DFT results

[HSE06] tetragonal Cs3H5Pd (space group P4/mbm, tetragonal): calculated least direct gap = 3.52 eV
[HSE06] trigonal Hg2P2S2W (space group P3m1, trigonal): calculated least direct gap = 0.61 eV
[HSE06] orthorhombic As2K2Pt (space group Pnma, orthorhombic): calculated least direct gap = 2.15 eV
[HSE06] rhombohedral LuRbSe2 (space group R-3m, rhombohedral): calculated least direct gap = 3.54 eV
[HSE06] monoclinic CrLa2O6Sc (space group C2/c, monoclinic): calculated least direct gap = 4.60 eV
[HSE06] monoclinic As2BaGa2 (space group P2_1/c, monoclinic): calculated least direct gap = 1.85 eV
[r2SCAN+U] monoclinic AgF8Mo (space group P2_1, monoclinic): calculated least direct gap = 0.57 eV
[HSE06] cubic Lu2O4Zn (space group Fd-3m, cubic): calculated least direct gap = 4.18 eV
[HSE06] tetragonal Br2OTl4 (space group I4/mmm, tetragonal): calculated least direct gap = 1.05 eV
[HSE06] orthorhombic FeH5LaMg (space group Imm2, orthorhombic): calculated least direct gap = 1.27 eV
[r2SCAN+D4] monoclinic F3H2P (space group Cm, monoclinic): calculated least direct gap = 7.65 eV
[HSE06] monoclinic Cl7ITh2 (space group C2, monoclinic): calculated least direct gap = 4.13 eV